triclinic Si3GeN4O2 in P1
functional: GGA-PBEsol
average distance from Si to its 4 nearest neighbors: 1.707 angstrom